First-principles data

PBEsol on rescaled r²SCAN geometries predicts that Br bound to a monovacancy in cubic W (Pm-3n, No. 223) (the lowest of the inequivalent W sites, vacancies in equilibrium, under 1 bar each of HBr and H2, if no compound forms) (remark: not checked against measurements) has a log10 of the solubility in Br atoms per host atom (100 °C) of -71.2, a log10 of the solubility in Br atoms per host atom (400 °C) of -41.5 and a log10 of the solubility in Br atoms per host atom (800 °C) of -27.7.
LAK with a full core hole on r²SCAN geometries gives an O atom (neighbours Ga at 1.83 Å (which has 4 O), In at 2.09 Å (5 O), In at 2.19 Å (5 O)) in a-InGaZnO4 (low density, 5.53 g/cc) (defect-free, quenched sample 5, 1 eV broadening, energy scale calibrated to ZnO's measured peak) (remark: not checked against measurements; a learned potential made the glass) a peak cross-section of the O K-edge absorption (1st of 3 peaks) of 0.83 Mb, a peak cross-section of the O K-edge absorption (2nd of 3 peaks) of 0.98 Mb and a peak cross-section of the O K-edge absorption (3rd of 3 peaks) of 0.34 Mb.
HISS gives copper on the aluminum site (Cu_Al) in rhombohedral LaAlO3 (net spin 1 μB at charge -1 and 0 μB at charge -2) a mass-weighted displacement ΔQ between the charge states (-1/-2) of 2.61 amu^½ Å and a largest displacement of an atom between the charge states (-1/-2) of 0.15 Å.
rev-vdW-DF2 predicts that Ti(C6H6)2 adsorbed on the TiSi2 (131) facet terminated by silicon and titanium (C54 structure, a axis shortest, c axis longest) has a zero-point energy change on adsorption of 0.02 eV, a net Bader charge on the adsorbate of 0.01 e, a work function change on adsorption (one adsorbate per 1.84 nm²) of -0.91 eV and a highest harmonic wavenumber of the adsorbate of 3128 cm-1.
HISS gives a regular Si-O bond near the interface of Si4O5N2 on Si(001) (1.3 Å into the Si from interface 2, total charge 0, reaction: Si-O + H2 → Si-H + H-O) (remark: one path at one site in one model; not checked against measurements) an energy of the initial state relative to the neutral site alone and H2 in the gas of 1.03 eV, an energy of the transition state relative to the neutral site alone and H2 in the gas of 2.36 eV and an energy of the final state relative to the neutral site alone and H2 in the gas of 1.06 eV.
r²SCAN+rVV10 gives a shorted capacitor of tetragonal (P4mm) BaTiO3 (001) between Pt(001) electrodes (17 cation planes thick, ending in BaO, fcc Pt strained to fit the film, abrupt single-domain model, with Sr in place of all the outermost cations at its top interface, polarized away from the top interface, planes counted from the interface that the polarization points away from) (remark: not checked against measurements) a mean cation Bader charge in cation plane 1 of 1.56 e, a mean cation Bader charge in cation plane 2 of 2.28 e, a mean cation Bader charge in cation plane 3 of 1.56 e, a mean cation Bader charge in cation plane 4 of 2.28 e, a mean cation Bader charge in cation plane 5 of 1.56 e and a mean cation Bader charge in cation plane 6 of 2.28 e.
PBEsol on rescaled r²SCAN geometries gives a freestanding 2.05-nm-diameter nanowire oriented along the [100] direction of cubic Nb (Im-3m, No. 229) (60 atoms per repeat, 300 K, current along the wire) (remark: not checked against measurements; the k-mesh may miscount a channel) a ballistic conductance of 49.2 G₀, a ballistic conductance per cross-sectional area of 1.18 ×10¹⁵ S/m², a ratio to the bulk's ballistic conductance per area of 0.596 and a ratio to the bulk's conductivity (at the same constant relaxation time) of 0.441.
r²SCAN+rVV10 gives a top La atom (originally bonded to 8 Cl) carrying 1 Br (the surface has 1 Cl fewer) on LaCl3(10-10) (1.96 nm² cell) a Bader charge of the La atom of 2.13 e, an outward displacement of the La atom of 0.01 Å, a length of the La atom's shortest bond to the surface of 2.87 Å and a number of the La atom's remaining bonds to the surface of 7.
HSE06 ΔSCF on r²SCAN+rVV10 geometries gives a C atom (in C12H31MoN4; bonded to 3 H and N; C-N 1.47 Å) of reacted Mo(NtBu)2(NMe2)2 (turned into C12H31MoN4 (with H from the slab, on O)) on a-Al2O3 functionalized with OH at 7.2 groups/nm² (coverage 0.45 per nm²) (remark: not checked against measurements; one small patch, and a learned potential made the glass; the surface is metastable, as it has a lower form; other products may be lower) a core-level C 1s binding-energy shift (relative to C bonded to 3 H and N in gaseous Mo(NtBu)2(NMe2)2) of 0.83 eV.
HSE06 on r²SCAN geometries gives a Zn atom (bonded to 4 O; 3.46 Å from the defect) at an O vacancy (charge +2; the missing O was bonded to 1 Ga and 2 Zn; nearest metals Zn at 1.8 Å, Ga at 1.9 Å, Zn at 2.2 Å, Ga at 3.1 Å and Zn at 3.4 Å) in amorphous oxide of Ga and Zn in the atomic ratio 1:2 (remark: such values missed their lab check; a learned potential made the glass; includes a lasting rearrangement of the glass; the sign means little, as η is near 1) a quadrupole coupling C_Q of ⁶⁷Zn of -14.2 MHz.
HSE06 on r²SCAN geometries predicts that a Zn atom (bonded to 5 O at 1.95 to 2.32 Å) in amorphous 2:1:2 indium-gallium-zinc oxide (defect-free, quenched sample 7) (remark: such values missed their lab check; a learned potential made the glass) has a quadrupole coupling C_Q of ⁶⁷Zn of -11.2 MHz.
DFT-r2SCAN gives an O atom (bonded to 2 In and 1 Ga at 1.84 to 2.13 Å) in amorphous 3:2:1 indium-gallium-zinc oxide (defect-free, quenched sample 3) (remark: such values missed their lab check; a learned potential made the glass) a quadrupole coupling C_Q of ¹⁷O of 5.21 MHz and a field-gradient asymmetry η of 0.60.
r²SCAN+rVV10//rev-vdW-DF2 gives the reaction Ru(cymene)(chd)* + O* → Ru(chd)* + cyclo[C(CH(CH3)2)CH(O)CHC(CH3)CHCH]* on Ru(0001) precovered with 5.0 O per nm² (1.59 nm² cell, chd: 1,3-cyclohexadiene, cymene: p-cymene) (remark: the same calculation in rev-vdW-DF2 missed its lab check on clean surfaces' barriers; only an estimate, as no saddle converged; the clean surface's cell may differ in width; the clean surface's value is doubtful) an energy of the transition state less that on the clean surface, both relative to the gas of 1.11 eV.
DFT-HSE06 predicts that an O vacancy with 2 N in place of 2 O beside it near the interface of amorphous SiO2 on amorphous InGaZnO4 (6.4 Å into the amorphous InGaZnO4 from interface 1) (remark: one site in one model; the defect moves or rebonds away from this site; this method missed its lab check) has an isotropic N-14 hyperfine coupling of the atom with the most spin (charge state +1) of 32.0 MHz.
HSE06 ΔSCF on r²SCAN+rVV10 geometries predicts that a C atom (in C8H20HfN2; bonded to 3 H and C; one of 4 alike) of the adsorbed product of the step O-Hf(NEt2)3* + H → O-Hf(NEt2)2* + HNEt2 (earlier: Hf(NEt2)4 binds at O-H and loses NEt2 as HNEt2) on (101) surface of α-cristobalite SiO2 with a single-silanol density of 4.9 nm⁻² (coverage 0.61 per nm²) (remark: not checked against measurements; the product may have lower forms) has a core-level C 1s binding-energy shift (relative to C bonded to 3 H and C in gaseous Hf(NEt2)4) of -0.07 eV.
r²SCAN on r²SCAN+rVV10 geometries gives a surface Hf atom (bonded to 6 O, and to O of the adsorbate; 1.2 Å below the adsorbate-free surface's top heavy atom) beside intact adsorbed RuO4 on bare m-HfO2(001) surface (coverage 0.95 per nm²) (remark: the surface is metastable, as it has a lower form; a bond of the surface opens) a Bader charge of Hf (ground state) of 2.62 e and a Bader charge of Hf (with the core hole, counting its charge) of 2.76 e.
LAK on r²SCAN geometries gives a Zn atom (bonded to 4 O; 3.97 Å from the defect) at an O vacancy (charge +2; the missing O was bonded to 3 In and 1 Zn; nearest metals Zn at 2.1 Å, In at 2.4 Å, In at 2.5 Å, In at 3.0 Å and Zn at 3.7 Å) in amorphous oxide of In and Zn in the atomic ratio 2:1 (remark: such values missed their lab check; a learned potential made the glass; includes a lasting rearrangement of the glass) a quadrupole coupling C_Q of ⁶⁷Zn of 24.4 MHz.
DFT-PBEsol gives diffusion of the pair of substitutional Nb and a vacancy on Ni sites along the Σ3 (112)[1-10] symmetric tilt grain boundary in CsCl-type NiAl (remark: not checked against measurements; a path might leave an antisite behind; a lower path may exist) a migration barrier (along [11-1]) of 3.01 eV.
DFT-HSE06 gives a complex of substitutional oxygen and substitutional magnesium (O_C–Mg_C) in diamond (C) (in its lowest form at each charge) (remark: the spin is unsure) a relaxation volume (charge 0) of 11.9 Å³, a slope of the formation energy with tensile biaxial strain in the (001) plane (charge 0, minimum over orientations) of -683 meV/%, a slope of the formation energy with tensile biaxial strain in the (001) plane (charge 0, maximum over orientations) of -486 meV/%, a slope of the formation energy with tensile strain under uniaxial stress along [110] (charge 0, minimum over orientations) of -361 meV/% and a slope of the formation energy with tensile strain under uniaxial stress along [110] (charge 0, maximum over orientations) of -199 meV/%.
r²SCAN+rVV10 on r²SCAN geometries gives cleavage through a sheet of Ca on Mo sites in the (100) plane of Mo (Im-3m) (2.52 Ca per nm² or 1 per 4 primitive cells of the plane, neutral cell, cut between atomic planes 1.58 Å apart) (remark: not checked against measurements; r2SCAN probably overstates the clean faces' magnetism) a relaxed work of separation (both faces together) of 5.59 J/m².
DFT-r2SCAN gives Hf on Zr's site next to Nb on Zr's site in monoclinic ZrO2 (P21/c) (charge +1) a Bader charge of O (one atom 4.2 Å from the defect's centre) of -1.36 e.
harmonic transition-state theory on optB88-vdW//rev-vdW-DF2 predicts that the elementary step Al(C2H5)3* ⟶ Al(C2H5)2* + C2H5* on Al3Ta(110) (Al termination) precovered with 5.0 C2H5/nm² (1.4 nm² cell) (remark: the same calculation in rev-vdW-DF2 missed its lab check on clean surfaces' barriers; it may split as it lands; the layer rearranges into a higher form than its reference, and a lower one may exist; no saddle, and the path may rise further; may be too fast, as any rise to the separated fragments isn't counted) has a log10 of the forward rate constant in s⁻¹ (200 °C) of -14.6, a log10 of the forward rate constant in s⁻¹ (300 °C) of -10.6 and a log10 of the forward rate constant in s⁻¹ (400 °C) of -7.8.
optB88-vdW//rev-vdW-DF2 predicts that adsorbed AlCl on Al/Cu-terminated η2-CuAl(001), axes b < c < a (1.23 nm² cell) (remark: not checked against measurements) has a mean adsorption energy per adsorbate (negative if bound) (0.8 per nm²) of -1.91 eV, a mean adsorption energy per adsorbate (negative if bound) (1.6 per nm²) of -1.99 eV, a mean adsorption energy per adsorbate (negative if bound) (2.4 per nm²) of -1.98 eV, a mean adsorption energy per adsorbate (negative if bound) (3.2 per nm²) of -2.00 eV, a mean adsorption energy per adsorbate (negative if bound) (4.1 per nm²) of -2.02 eV and a mean adsorption energy per adsorbate (negative if bound) (5.7 per nm²) of -1.99 eV.
HSE06 on r²SCAN geometries gives a Zn atom (bonded to 3 O; to 4 O without the defect; 1.47 Å from the defect) at an O vacancy with one H 3.0 Å away (charge -1; as H on metal; the missing O was bonded to 1 In and 3 Zn; the metals nearest to the vacant site are Zn at 1.4 Å, Zn at 1.5 Å, In at 2.1 Å, Zn at 2.5 Å and Zn at 3.2 Å) in amorphous In-Zn oxide (In:Zn = 1:3) (remark: such values missed their lab check; a learned potential made the glass; it may ionize in a larger cell; metals trap two of the electrons, and in HSE06 such forms are almost never as stable as charge +1) a quadrupole coupling C_Q of ⁶⁷Zn of 14.7 MHz.